amorphous Si0.79Al0.21O0.583N0.875 by r²SCAN+rVV10 (remark: a learned potential made the glass) → electronic dielectric constant 3.45, total static dielectric constant 7.73
amorphous Zr41Ti25La23Sr11 oxide by r²SCAN+rVV10 (remark: a learned potential made the glass) → density 5.143 g cm⁻³, Young's modulus (Y) 105.307 GPa, average cation CN 6.322, bond length (mean) 2.232 angstrom, ΔE_form -3.590 eV per atom
amorphous Si0.7Al0.3O0.457N0.928 by r²SCAN+rVV10 (remark: a learned potential made the glass) → constant-volume specific heat (harmonic approximation, 100 K) 0.189 J g⁻¹ K⁻¹, constant-volume specific heat (harmonic approximation, 150 K) 0.346 J g⁻¹ K⁻¹, constant-volume specific heat (harmonic approximation, 200 K) 0.489 J g⁻¹ K⁻¹, constant-volume specific heat (harmonic approximation, 250 K) 0.613 J g⁻¹ K⁻¹, constant-volume specific heat (harmonic approximation, 300 K) 0.717 J g⁻¹ K⁻¹, constant-volume specific heat (harmonic approximation, 400 K) 0.870 J g⁻¹ K⁻¹
amorphous Si87Ca13 oxynitride with 43% N by r²SCAN+rVV10 (remark: a learned potential made the glass) → constant-volume specific heat (harmonic approximation, 500 K) 0.942 J g⁻¹ K⁻¹, constant-volume specific heat (harmonic approximation, 600 K) 1.01 J g⁻¹ K⁻¹
amorphous 72.6SiO2·19.1K2O·8.3B2O3 by r²SCAN+rVV10 (remark: a learned potential made the glass) → constant-volume specific heat (harmonic approximation, 500 K) 0.942 J g⁻¹ K⁻¹, constant-volume specific heat (harmonic approximation, 600 K) 0.997 J g⁻¹ K⁻¹
amorphous Ge30P10Te18Se42 by r²SCAN+rVV10 (remark: a learned potential made the glass) → constant-volume specific heat (harmonic approximation, 100 K) 0.209 J g⁻¹ K⁻¹, constant-volume specific heat (harmonic approximation, 150 K) 0.250 J g⁻¹ K⁻¹, constant-volume specific heat (harmonic approximation, 200 K) 0.271 J g⁻¹ K⁻¹, constant-volume specific heat (harmonic approximation, 250 K) 0.283 J g⁻¹ K⁻¹, constant-volume specific heat (harmonic approximation, 300 K) 0.290 J g⁻¹ K⁻¹, constant-volume specific heat (harmonic approximation, 400 K) 0.297 J g⁻¹ K⁻¹
amorphous 36.6Al2O3·26La2O3·37.4HfO2 by r2SCAN (remark: a learned potential made the glass) → static relative permittivity ε_r 15.492
amorphous Zn20Sn20O60 (at.%), vacancy on the O site, site-averaged by HSE06 (remark: this method failed its lab check; a learned potential made the glass; only 1 of 6 sites gave a value) → effective on-site correlation energy U at charge 0 1.46 eV, effective on-site correlation energy U at charge -1 -0.81 eV